Computed values

Nb2FeB2 (space group P4/mbm)
functional: MACE-MPA-0 (machine-learned potential)
energy of formation: -0.61 eV/atom

AgPd5Al9 (space group R3)
functional: r2SCAN meta-GGA
energy of formation: -0.69 eV/atom

LiZrSe2 (space group P-3m1, #164)
functional: r2SCAN meta-GGA
energy of formation: -1.56 eV/atom

Ti10B5CSi4 (space group Pm, #6)
functional: DFT (PBEsol)
energy of formation: -0.58 eV/atom

Ag2CuSnSe4 (space group I-42m, #121)
functional: SevenNet-l3i5 (machine-learned potential)
energy of formation: -0.21 eV/atom

Pd2PTe3 (space group P-3m1, #164)
functional: r2SCAN+D3(BJ)-ATM
energy of formation: -0.21 eV/atom

Pt3Al2 (space group P6_3/mmc, #194)
functional: SOGGA
remark: doubtful: it includes the strain energy of another functional's geometry
energy of formation: -0.81 eV/atom

MgPtO3 (space group R3c, #161)
functional: MACE-MPA-0 (machine-learned potential)
energy of formation: -1.53 eV/atom

Hf4Ti4NiPd3 (space group Pm, #6)
functional: vdW-DF-cx
remark: doubtful: it includes the strain energy of another functional's geometry
energy of formation: -0.36 eV/atom

AsSeCl (space group P3m1)
functional: HSE06+D3(BJ)
remark: doubtful: it includes the strain energy of another functional's geometry
energy of formation: -0.37 eV/atom

Zr3RuFe2 (space group P4/mmm, #123)
functional: r2SCAN meta-GGA
remark: doubtful
energy of formation: -0.26 eV/atom

Sc4C2F (space group R-3m)
functional: SevenNet-l3i5 (machine-learned potential)
energy of formation: -1.20 eV/atom

HfPt5Pb2 (space group I4/mmm, #139)
functional: HSE06 hybrid DFT
energy of formation: -0.39 eV/atom

Ge2Si (space group C2, #5)
functional: PET-OMat-S (machine-learned potential)
energy of formation: 0.17 eV/atom

CaBi2O4 (space group R-3m, #166), sheet, 1-layer
functional: DFT-LDA
energy of formation: -1.87 eV/atom

HfZrTiNi4As2P2 (space group Pm, #6)
functional: BEEF-vdW
remark: doubtful: it includes the strain energy of another functional's geometry
energy of formation: -0.84 eV/atom